Computed values

When NaLiMgGe (F-43m) is calculated with DFT (r2SCAN), the heat of formation is -0.3 eV atom⁻¹.
We ran DFT (r2SCAN) on orthorhombic Ti2AuB2 (Cmmm) and found that its heat of formation is -0.8 eV atom⁻¹.
When monoclinic CsHB2P2O9 (P2_1/c) is calculated with DFT (r2SCAN), the heat of formation is -2.4 eV atom⁻¹.
When LiY4Se5 (I4/m) is calculated with DFT (r2SCAN), the heat of formation is -2.0 eV atom⁻¹.
When Y2MnSn2 (C2/m) is calculated with DFT (r2SCAN), the heat of formation is -0.7 eV atom⁻¹.
We ran DFT (r2SCAN) on SrRh2Ga2 (I4/mmm) and found that its heat of formation is -0.8 eV atom⁻¹.
When tetragonal Y2AgZn4Al3 (P-4m2) is calculated with DFT (r2SCAN), the heat of formation is -0.4 eV atom⁻¹.
When orthorhombic KCuAlF6 (Pnma) is calculated with DFT (r2SCAN), the heat of formation is -3.1 eV atom⁻¹.
When orthorhombic La2YPt2AgIn3 (Amm2) is calculated with DFT (r2SCAN), the heat of formation is -0.9 eV atom⁻¹.
When orthorhombic PdCuAuIn (Pmmm) is calculated with DFT (r2SCAN), the heat of formation is -0.3 eV atom⁻¹.
When monoclinic Bi3IrS6 (P2_1/m) is calculated with r2SCAN+rVV10, the heat of formation is -0.4 eV atom⁻¹.
We ran r2SCAN+rVV10 on Fr2LiInSb2 (Ibam) and found that its heat of formation is -0.6 eV atom⁻¹.
We ran r2SCAN+U on RbTl2CeCl6 (P21/c) and found that its heat of formation is -2.0 eV atom⁻¹.
When orthorhombic Co3Ge4 (Pnma) is calculated with DFT (r2SCAN), the heat of formation is 0.0 eV atom⁻¹.
When CaCuN (Cmcm) is calculated with DFT (r2SCAN), the heat of formation is -0.6 eV atom⁻¹.
When tetragonal LaRhPdIn2 (P4/nmm) is calculated with DFT (r2SCAN), the heat of formation is -0.7 eV atom⁻¹.
We ran DFT (r2SCAN) on orthorhombic VW2Ir3 (Pmmm) and found that its heat of formation is -0.4 eV atom⁻¹.
When monoclinic MgAg4Al3 (C2/m) is calculated with DFT (r2SCAN), the heat of formation is -0.1 eV atom⁻¹.
We ran DFT (r2SCAN) on orthorhombic Ti3PtC (Cmcm) and found that its heat of formation is -0.9 eV atom⁻¹.
We ran DFT (r2SCAN) on tetragonal NiOTe (P4/nmm) and found that its heat of formation is -0.5 eV atom⁻¹.
We ran r2SCAN+rVV10 on Li4TmY3Te8 (R-3m) and found that its heat of formation is -1.5 eV atom⁻¹.
When Ta3NbSn (C2/c) is calculated with DFT (r2SCAN), the heat of formation is 0.0 eV atom⁻¹.
When tetragonal ZrTaC2 (P4/mmm) is calculated with DFT (r2SCAN), the heat of formation is -0.8 eV atom⁻¹.
We ran DFT (r2SCAN) on Ti3NbGa2 (P-3m1) and found that its heat of formation is -0.5 eV atom⁻¹.
When orthorhombic LaAg4Si2 (Cmmm) is calculated with DFT (r2SCAN), the heat of formation is -0.3 eV atom⁻¹.
When tetragonal KBiSnBr6 (P4_2nm) is calculated with r2SCAN+rVV10, the heat of formation is -1.0 eV atom⁻¹.
We ran r2SCAN+rVV10 on Na3Ba2NpS6 (C2/m) and found that its heat of formation is -1.8 eV atom⁻¹.
When monoclinic Ca3Ag4Ga2 (C2/m) is calculated with DFT (r2SCAN), the heat of formation is -0.4 eV atom⁻¹.
When tetragonal Hf3Mn2Pd (P4/mmm) is calculated with DFT (r2SCAN), the heat of formation is -0.3 eV atom⁻¹.
We ran r2SCAN+rVV10 on triclinic C13H13BrO4S (P-1) and found that its heat of formation is -0.2 eV atom⁻¹.
When NbZnGa (P4/nmm) is calculated with DFT (r2SCAN), the heat of formation is -0.3 eV atom⁻¹.
When La3Sb2Se (Immm) is calculated with r2SCAN+rVV10, the heat of formation is -1.8 eV atom⁻¹.